Simulation summary

Calculations on hexagonal FeInO3 with r2SCAN yield an energy gain ΔE of the spin-spiral (SS) state vs. the lowest collinear state of 4.6 meV per magnetic atom, a spin-spiral rotation angle per unit length of 268 ° per nm, a modulation period of the spiral spin structure of 13 Å and an angular deviation δθ from collinearity for the nearest twisted spin pair in the magnetic spiral of 89 degrees. With r²SCAN+U, we obtain for a (100) slab of La14Cr14O39 (C2, no. 5) an ionisation energy of 4.37 eV.